First-principles data

crystal  functional  N_3d(EF) of Cu in states/(eV·Cu atom)  N_5d(EF) of Hg in states/(eV·Hg atom)  N_5s(EF) of Sn in states/(eV·Sn atom)  N_5p(EF) of Sn in states/(eV·Sn atom)  N_4p(EF) of Se in states/(eV·Se atom)
stannite Cu₂HgSnSe₄  r²SCAN  0.014  0.001  0.00  0.00  0.009